- tetragonal AgCuZr2 in P4/mmm: hybrid DFT (HSE06) elastic constant C44 55.64 GPa
- rhombohedral MoVZr2 in R-3m: MACE-MPA-0 (machine-learned potential) elastic constant C44 34.75 GPa, Poisson's ratio (Hill average) 0.416, longitudinal speed of sound in a polycrystal 4.609 km/s, transverse speed of sound in a polycrystal 1.750 km/s, elastic Debye temperature 222.8 K
- tetragonal ordered ZnGe0.5Si0.5Sb2 in I-42m: PET-OMat-S (machine-learned potential) elastic constant C44 33.62 GPa, Poisson's ratio (Hill average) 0.293, longitudinal speed of sound in a polycrystal 3.870 km/s, transverse speed of sound in a polycrystal 2.093 km/s, elastic Debye temperature 226.4 K
- tetragonal SbScY in P4/nmm: MACE-MPA-0 (machine-learned potential) elastic constant C44 41.46 GPa, Poisson's ratio (Hill average) 0.250, longitudinal speed of sound in a polycrystal 4.823 km/s, transverse speed of sound in a polycrystal 2.784 km/s, elastic Debye temperature 311.2 K